DFT results

r2SCAN+rVV10 predicts that an unsupported 6-cation-layer Hf0.5Zr0.5O2 (100) slab cleaved from the antipolar Pbca phase (1 peroxo-type O adatom(s) per 27 Å² surface cell on each side, layer-by-layer Hf/Zr ordering, indices of the 10.0 × 5.2 × 5.1 Å bulk cell) (remark: not checked against measurements) has a mean bond length of peroxide O bound to 2 cations at the surface of 2.22 Å and a mean Bader atomic charge of peroxide O with cation coordination number 2 at the surface of -0.69 e.